Computed values

crystal	symmetry	case	functional	result
Ti<sub>3</sub>Ga<sub>2</sub>Sn (100) surface	Immm	slab: large	the study of adsorption in BEEF-vdW (on RPBE's structures)	BEEF-vdW error estimate for E<sub>ads</sub>(H) 0.07 eV; BEEF-vdW error estimate for E<sub>ads</sub>(N) 0.25 eV; σ<sub>BEEF</sub>-vdW(ΔE<sub>ads</sub>(H) − ΔE<sub>ads</sub>(N)) 0.21 eV
Ca2RhCu3	R-3m	(10-11) surface	the study of adsorption in BEEF-vdW (on RPBE's structures)	BEEF-vdW error estimate for E<sub>ads</sub>(H) 0.06 eV; BEEF-vdW ensemble standard deviation of the CO adsorption energy 0.28 eV; σ<sub>BEEF</sub>-vdW(ΔE<sub>ads</sub>(H) − ΔE<sub>ads</sub>(CO)) 0.27 eV